First-principles data

NiNb2Te2O10 (space group P-1, no. 2) by r2SCAN+U → elastic shear modulus 55 GPa, tensile modulus 131 GPa
PtIn6Ge2O9 (space group Fm-3m, no. 225) by r²SCAN → elastic shear modulus 56 GPa, tensile modulus 149 GPa
TaCoGe (space group Pnma, no. 62) by GGA-PBEsol → elastic shear modulus 113 GPa, tensile modulus 293 GPa
TaMn (space group Pm-3m) by r²SCAN → elastic shear modulus 129 GPa, tensile modulus 332 GPa